DFT results

Rb₂TaSBr₅ (I4mm, #107) / PET-OMAD-S (machine-learned potential) / minimum optical phonon frequency ω_min at the Γ point (imaginary modes negative): 13.99 cm⁻¹
Pb₂SnNbO₆ (P4/mmm, #123) / MACE-MPA-0 (machine-learned potential) (remark: without LO-TO splitting) / highest Γ-point phonon frequency: 586 cm⁻¹